First-principles data

Crystal	Symmetry	Theory	Bulk modulus [GPa]
Ca3Ga4Ge4	C2/m	DFT-r2SCAN	56
CaBi2O3(TeO3)	R3	DFT-r2SCAN	43
O$_{5}$PSnV	P$\bar{1}$	r2SCAN+U	81
Cu$_{2}$MgSc	P6$_{3}$/mmc	DFT-r2SCAN	86
MgMnRhPt	F-43m	DFT-r2SCAN	154
Si$_{2}$Ta$_{2}$W	P4/mbm	DFT-r2SCAN	241
O$_{8}$Pd$_{3}$Sr$_{2}$	C2/m	DFT-r2SCAN	121
IrP3O9	Cc	DFT-r2SCAN	72
Bi$_{2}$CuMnSe$_{5}$	Cmc2$_{1}$	r2SCAN+rVV10	27
BiIrMg$_{2}$O$_{8}$	Cmmm	DFT-r2SCAN	140
AlAuNiZr	P$\bar{3}$m1	DFT-r2SCAN	153
Ir$_{2}$La$_{3}$PdSn$_{3}$	P$\bar{6}$2m	DFT-r2SCAN	103
RhSn$_{4}$	I4$_{1}$/acd	DFT-r2SCAN	74
NaAu(SO4)2	P21/c	DFT-r2SCAN	27
Mg$_{3}$NbRh$_{4}$	Pmmm	DFT-r2SCAN	143
Ba2IrO4	I41/acd	DFT-r2SCAN	121